{"compound": "MnZnSr₂As₃", "space_group": "C2/m", "method": "PBE", "largest local magnetic moment (spin contribution) [μB]": 3.670}
{"compound": "bismuth iron oxide", "space_group": "R3c", "system": "+1.5% biaxial strain in (0001), no Poisson relaxation", "method": "LDA+U", "remark": "not the ground state", "largest local magnetic moment (spin contribution) [μB]": 4.147, "measured": "unstrained BiFeO3 (perovskite, R3c): ordered moment 3.7 μB (for Fe, neutron diffraction)"}
{"compound": "TiRuHf₂O₈", "space_group": "C222", "method": "PBEsol", "remark": "doubtful", "largest local magnetic moment (spin contribution) [μB]": 1.081}
{"compound": "Li4NbCu3O8", "space_group": "C2/m", "method": "HSE06", "largest local magnetic moment (spin contribution) [μB]": 1.002}